DFT results

At the DFT (PBEsol) level, the band of the O-H stretch of weakly hydrogen-bonded OH bonded to Hf and Si (one mode per cell) at the reacting site after the step O-HfBr3* + NH3 → O-HfBr2(NH2)* + HBr (earlier: HfBr4 binds at O-H and loses Br as HBr) on hydroxylated (101) face of α-cristobalite SiO₂ with 4.9 OH nm⁻² present as single silanols (slab model with a cell area of 1.6 nm²) (remark: another conformer than in r2SCAN+rVV10; the product may have lower forms) shows an avg. bond length (stretching bonds) of 0.985 angstrom.